First-principles data

YAuSn (P63mc), compare: structure | LDA against the same structure | energy in LDA above the lower structure in its try's report: 28 meV per atom
NiAl (P213), compare: structure | LDA against the same structure | energy in LDA above the lower structure in its try's report: 28 meV per atom
TlCuS (P4/nmm), compare: structure | LDA against the same structure | energy in LDA above the lower structure in its try's report: 18 meV per atom
sodium chromate (Na2CrO4) (Fd-3m), compare: structure | LDA against the same structure | energy in LDA above the lower structure in its try's report: 16 meV per atom
SnAuTb (P6_3mc), compare: structure | LDA against the same structure | energy in LDA above the lower structure in its try's report: 29 meV per atom
tungsten ditelluride (WTe2) (R-3m), compare: structure | LDA against the same structure | energy in LDA above the lower structure in its try's report: 25 meV per atom
LuSr2SbO6 (Fm-3m), compare: structure | LDA against the same structure | energy in LDA above the lower structure in its try's report: 50 meV per atom
sodium sulfide (Na2S) (P-62m), compare: structure | LDA against the same structure | energy in LDA above the lower structure in its try's report: 32 meV per atom